crystal	space group	case	method	calculated band gap [eV]	experiment
ordered WS$_{1.5}$Te$_{0.5}$	No. 156	uniaxial [11$\bar{2}$0] strain of -2%	B1WC	1.3	-
CaO$_{2}$	No. 63	-	MGGAC	3.3	-
Ba$_{2}$SrPbSe$_{4}$	No. 10	+2.25% isotropic strain within the (001) plane	r²SCAN	2.5	-
α-V$_{2}$O$_{5}$	No. 59	+1.5% isotropic strain within the (100) plane	GGA-PBEsol	1.9	unstrained V2O5 (Pmmn): band gap = 2.2 eV (indirect)